Q: What does r²SCAN+rVV10 give for the reaction O(surface) + F2(g) → 2 F(surface) + 1/2 O2(g) on F-substituted α-quartz SiO₂(0001) (3.5 O nm⁻² removed from the clean siloxane surface, 2 F added per O removed) (surface area of 1.44 nm² per cell) (remark: not checked against measurements; a rebuilt layer, which a real surface needn't reach)?
A: The integral reaction energy at this coverage, averaged from zero coverage is -4.78 eV.

Task: estimate the r²SCAN+rVV10 result for a free-standing (010) slab of monoclinic (P21/c) Hf₀.₅Zr₀.₅O₂ with 6 cation layers (Hf and Zr ordered in alternating planes, 2 × (O → 2 F) per face per 27 Å² surface cell) (remark: not checked against measurements).
Answer: surface energy (mean of both faces, relative to the crystal and free HF and H2O at 0 K) -1.07 J/m², total energy referenced to the monoclinic (P21/c) bulk crystal and isolated HF and H₂O at T = 0 K -295.3 meV per cation, reaction energy relative to the bare film per O replaced by 2 F, consuming HF and releasing H₂O (negative if favorable) -2.285 eV, size of the vacuum-level shift from one face to the other 0.01 eV and Δ(E_vac − E_VBM) relative to the bare film (bulk VBM, mean of the two faces) 0.90 eV

Task: estimate the B2GP-PLYP-D3(BJ)//ωB97X-D3(BJ) result for the dipolar dissociation (DD) channel e⁻ + FeF(CO)₂ → F⁻ + [Fe(CO)₂]⁺ + e⁻ (gas phase) (remark: not checked against measurements; a ground state's spin is unsure; spin-contaminated).
Answer: 0 K thermochemical threshold energy 7.66 eV

Q: What does transition-state theory on HSE06-D3(BJ)//r²SCAN+rVV10 with a ωB97M-V cluster correction give for the etch step (*N)2(*NH)SiF + HF(g) + HF(g) → (*N)2SiF2···*NH2 + HF(g) (HF adding across the Si-N back bond (to *NH), with a second HF as the proton's relay) on β-Si₃N₄(0001) with F and NH coverages of 6.0 and 6.0 nm⁻² (simulation cell of 1.50 nm²) (remark: r2SCAN+rVV10 missed its lab check on barriers; a lower path may exist)?
A: The log₁₀[k(25 °C)/s⁻¹] for reaction from the adsorbed complex is -8.6, the log₁₀[k(250 °C)/s⁻¹] for reaction from the adsorbed complex is -0.6 and the log₁₀[k(600 °C)/s⁻¹] for reaction from the adsorbed complex is 3.5.

Q: What does HSE06 on r²SCAN geometries give for an O atom (bonded to 3 Ga at 1.83 to 2.06 Å) in amorphous In-Ga mixed oxide with a molar In-to-Ga ratio of 1:5 (pristine structure from quench run 2) (remark: such values missed their lab check; a learned potential made the glass)?
A: The nuclear quadrupole coupling constant C_Q of ¹⁷O is 5.79 MHz.

Task: estimate the ωB97M-V/SMD//B3LYP-D4 with no outer waters result for the aqueous conversion of [Sr(NO3)(H2O)8]⁺ (capped square antiprismatic, singlet, ligand bound by 1 O) to [Sr(NO3)(H2O)7]⁺ (tricapped trigonal prismatic, singlet, ligand bound by 2 O) (balanced by liquid water; ligand, in any protonation state: nitrate) (remark: not checked against measurements).
Answer: ΔG°(25 °C) -15.8 kJ/mol

Task: estimate the r²SCAN on r²SCAN+rVV10 geometries result for one Cl2 molecule in SiOCN (amorphous, 11 at% H, model formula Si₄₀O₄₀N₁₈C₁₀H₁₄) (lowest-energy solute site in one amorphous cell, centred 3.14 Å from the nearest atom of the solute-free host, minimum solute–host separation r(Cl–H) = 2.40 Å) (remark: not checked against measurements; the glass is a bond-switching model; for the intact gas, which may also react with the glass).
Answer: gas insertion energy E_ins (w.r.t. the free gas, negative for binding) -0.37 eV

Q: What does DFT (LDA) give for monoclinic Hf₀.₅Zr₀.₅O₂, space group P21/c, with Ge substituted on 6.25% of the cation sublattice (epitaxially strained to the (111) plane of the polar phase at +3% biaxial strain, in its own lowest-energy orientation, single Hf₁₅Zr₁₅Ge₂O₆₄ SQS) (remark: not checked against measurements)?
A: The pseudocubic short-axis length is 4.924 Å, the length of the middle pseudocubic axis is 5.108 Å and the length of the longest pseudocubic cell edge is 5.268 Å.